Within r2SCAN, orthorhombic Ag5Au2Zn (No. 55) is found to have a plasma energy ħω_p of 7.57 eV, an RMS Fermi velocity of 11.9 ×10⁵ m/s, a ρ0λ product of 10.7 ×10⁻¹⁶ Ω m², a smallest principal plasma frequency of 7.20 eV, a largest principal value of ωp of 8.12 eV and a resistivity–mean free path product along the best axis of 9.46 ×10⁻¹⁶ Ω m². Within r2SCAN, tetragonal ordered SrPt2Sn0.5Si1.5 (No. 115) is found to have a plasma energy ħω_p of 4.67 eV, an RMS Fermi velocity of 6.41 ×10⁵ m/s, a ρ0λ product of 14.9 ×10⁻¹⁶ Ω m², a smallest principal plasma frequency of 2.84 eV, a largest principal value of ωp of 5.36 eV and a resistivity–mean free path product along the best axis of 11.1 ×10⁻¹⁶ Ω m². Within r2SCAN, hexagonal BaRu2Al9 (No. 191) is found to have an unscreened Drude plasma energy of 3.73 eV, a lowest unscreened intraband plasma energy over electric-field directions of 3.21 eV, a ħω of the lowest plasmon of 13.70 eV, a fraction of incident sunlight absorbed by an opaque specimen of 48 %, a daylight transmission at 10 nm thickness of 21 % and a spectral width of the hyperbolic regime of 0.00 eV. tetragonal ScMgIr2 (No. 123) was studied in r2SCAN, where its zz component of the Sc electric-field-gradient tensor in its principal axis system equals 0.04 ×10²¹ V/m² and its zz component of the Mg electric-field-gradient tensor in its principal axis system equals 0.03 ×10²¹ V/m².